DFT results

Task: estimate the LAK on r2SCAN geometries result for an O atom (bonded to 1 In, 1 Ga and 1 Zn; 1.62 Å from the defect) at interstitial H (charge -1; as a hydroxyl; nearest metals Ga at 2.3 Å, Zn at 2.6 Å, In at 2.8 Å, In at 2.8 Å and Zn at 2.9 Å) in InGaZnO4 in a low-density amorphous state at 5.53 g/cm³ (remark: such values missed their lab check; a learned potential made the glass; it may ionize in a larger cell; metals trap two of the electrons, and in HSE06 such forms are almost never as stable as charge +1; includes a lasting rearrangement of the glass).
Answer: ¹⁷O quadrupolar coupling constant C_Q -2.11 MHz